{"formula": "C3 Hf4 N1", "sg": "Pm-3m", "xc": "HSE", "DOS within ~0.2 eV of E_F [states/eV per atom]": 0.129}
{"formula": "As1 Bi2 Ga1 In2", "sg": "Cm", "case": "on the lattice of In2GaAsSb2", "xc": "r²SCAN", "DOS within ~0.2 eV of E_F [states/eV per atom]": 0.363}
{"formula": "Al1 Ir1 Rh1 Ta1", "sg": "I-4m2", "xc": "optB88-vdW", "DOS within ~0.2 eV of E_F [states/eV per atom]": 0.406, "mean Fermi velocity ⟨v_F⟩ [10⁵ m/s]": 3.449}
{"formula": "HfAuCu4", "sg": "F-43m", "xc": "r2SCAN+SOC", "DOS within ~0.2 eV of E_F [states/eV per atom]": 0.499}
{"formula": "Al1 As1 Ca4", "sg": "P4/mmm", "xc": "r2SCAN+D3(BJ)", "DOS within ~0.2 eV of E_F [states/eV per atom]": 0.402}
{"formula": "Bi2 Cu2 Zr1", "sg": "P-3m1", "xc": "GGA-PBEsol", "DOS within ~0.2 eV of E_F [states/eV per atom]": 0.406, "Hill-averaged shear modulus G_H [GPa]": 15.66, "Young's modulus (Voigt–Reuss–Hill average) [GPa]": 42.22, "C11 [GPa]": 113.5, "C12 [GPa]": 59.64, "C13 [GPa]": 19.82}
{"formula": "Mg1 Nb2 Ti1", "sg": "P4/mmm", "xc": "r2SCAN-L", "remark": "doubtful", "DOS within ~0.2 eV of E_F [states/eV per atom]": 1.043, "mean Fermi velocity ⟨v_F⟩ [10⁵ m/s]": 2.663}
{"formula": "Ag1 Ba1 Si1", "sg": "P63/mmc", "xc": "AM05", "DOS within ~0.2 eV of E_F [states/eV per atom]": 0.792}